First-principles data

Calculations on a neutral missing Co atom (4-fold site) in Co$_{5}$NiSe$_{8}$ (No. 119) (28-atom cell, from the pure elements) with hybrid DFT (HSE06) (remark: doubtful: it includes the strain energy of another functional's geometry) yield an energy of formation of -0.25 eV.

With PET-OMat-S (machine-learned potential), we obtain for a neutral Hf antisite on the Sn site in Hf$_{6}$RhSn$_{2}$ (No. 189) (27-atom cell, from the pure elements) an energy of formation of 1.30 eV.

Calculations on a neutral Si antisite on the Pd site in Ba$_{2}$Pd$_{6}$SiP (No. 166) (30-atom cell, from the pure elements) with DFT (LDA) (remark: doubtful: it includes the strain energy of another functional's geometry) yield an energy of formation of 0.79 eV.

Calculations on a neutral Cd vacancy (site 5 of 5) in MgCd5S6 (P3m1) (48-atom cell, from the pure elements) with r²SCAN+D4 yield an energy of formation of 4.81 eV.